First-principles data

Q: What does HSE06 give for trigonal Cs$_{3}$F$_{9}$Hg$_{2}$Ni in P$\bar{3}$m1, No. 164?
A: The calculated band gap E$_{g}$ is 3.06 eV.